First-principles data

LiTbMgHg4 (R3m, no. 160) by r²SCAN -> volume 21.9 Å³/atom
EuIrSi2 (Cmcm, no. 63) by r²SCAN -> volume 18.8 Å³/atom
GdCuO2 (R-3m, no. 166) by PBE -> volume 16.3 Å³/atom
LiMnFeCl6 (Pnn2) by r2SCAN+U -> volume 21.2 Å³/atom
ZnVS2 (R-3m, no. 166) by r²SCAN -> volume 16.2 Å³/atom
ordered In0.5Al1.5Te3 (P1, no. 1) by HSE06 -> volume 33.7 Å³/atom
CaMgS2 (R-3m, no. 166) by r2SCAN+rVV10 -> volume 20.1 Å³/atom
WReRh (Ama2, no. 40) by r²SCAN -> volume 14.7 Å³/atom
CsFeP (P4/nmm, no. 129) by r²SCAN -> volume 33.2 Å³/atom
Cs2Sn4Se9 (P1, no. 1) by r2SCAN+rVV10 -> volume 32.6 Å³/atom
BaAuIn (P-62m) by PBE -> volume 30.1 Å³/atom
P4O4S6 (P-421c, no. 114) by r2SCAN+D4 -> volume 20.4 Å³/atom